First-principles data

| formula | symmetry | system | theory | remark | result |
|---|---|---|---|---|---|
| InLu5N6 | C2/m | on the lattice of LaLu5N6 | DFT-PBEsol | - | mean distance to the nearest neighbour 2.367 Å; mean distance from the In site to its 6 nearest neighbours 2.455 Å |
| Sc₄Pd₃Au | Pm, #6 | - | r2SCAN+D3(BJ)-ATM | - | volume 18.7 Å³ per atom |
| HfMnIrRh | F-43m | - | DFT-PBEsol | - | magnetic moment 1.19 μB per atom |
| C₁₈H₁₄N₂O₂Se₂ | P2₁/c, #14 | - | rVV10 | - | computed band gap 1.72 eV |
| ZnGeP₂ (zinc germanium diphosphide) | Pmm2, #25 | - | sX-LDA | - | median energy of the optical transitions 4.598 eV |
| NaHoO₂ | R3̄m, #166 | - | BEEF-vdW | - | largest spin moment on one atom 3.817 μB |
| AgCu₃Au₃In | P6̄m2, #187 | external pressure of 9 GPa | DFT-PBEsol | - | density of states within about 0.2 eV of the Fermi level 0.231 states/eV per atom |
| K₃SeF | Pm3̄m, #221 | in the unit cell of K₃TeF | DFT-PBEsol | - | elastic constant C44 10.33 GPa; Poisson's ratio (Hill average) 0.194; longitudinal speed of sound in a polycrystal 3.629 km/s; transverse speed of sound in a polycrystal 2.236 km/s; elastic Debye temperature 240.5 K |
| In₃GaSe₃S | R3m, #160 | [112̄0]–[0001] shear strain: +1.2% | vdW-DF2 | - | hole mass (harmonic mean over directions) 0.136 m_e |
| K₂Cd₂STeSe | Cm, #8 | (001) biaxial strain, ε = +0.75% | DFT-PBEsol | doubtful | hole mass (harmonic mean over directions) 0.480 m_e |
| ZrSeTe | P2₁/m, #11 | external pressure of 2 GPa | HSE06+D3(BJ) | - | density of states within about 0.2 eV of the Fermi level 0.056 states/eV per atom |
| Ni3PdInBi | P-6m2 | - | hybrid DFT (HSE06) | - | computed band gap 0.00 eV |
| FeCo₃Pt₃ | Cm, #8 | - | MACE-MPA-0 (machine-learned potential) | - | shear modulus (Hill average) 93.00 GPa; Young's modulus (Hill average) 244.6 GPa; Poisson's ratio (Hill average) 0.315; longitudinal speed of sound in a polycrystal 4.873 km/s; transverse speed of sound in a polycrystal 2.533 km/s; elastic Debye temperature 355.4 K |
| VRu3 | I4/mmm | - | MACE-MPA-0 (machine-learned potential) | - | volume 13.8 Å³ per atom |
| Rh₃NiAl₄ | P4/mmm, #123 | - | DFT (r2SCAN) | - | elastic constant C33 276.7 GPa; elastic constant C44 121.5 GPa; Poisson's ratio (Hill average) 0.296; longitudinal speed of sound in a polycrystal 6.585 km/s; transverse speed of sound in a polycrystal 3.543 km/s; elastic Debye temperature 502.7 K |
| MgPdNiIn | F4̄3m, #216 | - | r2SCAN-L | - | volume 15.8 Å³ per atom |
| BiTaO₄ (bismuth orthotantalate) | Cmc2₁, #36 | - | r2SCAN+rVV10 | doubtful: it includes the strain energy of another functional's geometry | formation energy -2.50 eV per atom |
| CeAu₂Sn₂ | I4/mmm, #139 | - | DFT (LDA) | - | formation energy -0.46 eV per atom |
| PbNb₂S₆ | P3̄1m, #162 | in the unit cell of PbRu₂S₆ | DFT (r2SCAN) | - | mean distance to the nearest neighbour 2.430 Å; mean distance from the Nb site to its 6 nearest neighbours 2.402 Å |
| ScNbO4 | I41/amd | - | SCAN | - | electron effective mass 0.98 electron masses |
| Mn₂FeCoC₄ | I4̄, #82 | under uniaxial strain of -1.2% in the [001] direction | DFT-PBEsol | - | volume 9.4 Å³ per atom |
| Nb₂MoSe₆ | C2/m, #12 | - | OFR2 | doubtful: it includes the strain energy of another functional's geometry | formation energy -0.81 eV per atom |
| Pu₂O₂S (plutonium(III) oxysulfide) | P3̄m1, #164 | - | DFT-PBEsol | without LO-TO splitting | highest zone-center phonon 401 cm⁻¹ |
| FeNi₂ | P3̄m1, #164 | - | PBEsol+DMFT | - | largest lasting moment of a d shell in the paramagnet 1.893 μB; largest instantaneous moment of a d shell 2.413 μB |